the first reaction intermediate formed when HF breaks the Ga-P bond of Ga(OH)2(H2O)-PH2 (a model cluster for GaP) in water (4 further explicit waters, etchant at 1 mol/L, a path on which the metal first binds the new group; at this point: with the bond whole and no new group other than water on the metal) was studied in ωB97M-V/SMD//B3LYP-D4, where its Ga(central)–P(leaving) Wiberg index equals 0.40 and its IAO-derived partial atomic charge on the P being displaced equals 0.21 e.